RbScGeBr6 (space group P312); DFT (PBEsol) (remark: doubtful); electron effective mass m*: 7.29 m₀
KAuSe2O8 (space group P-1, #2); r2SCAN meta-GGA (remark: doubtful); electron effective mass m*: 5.37 m₀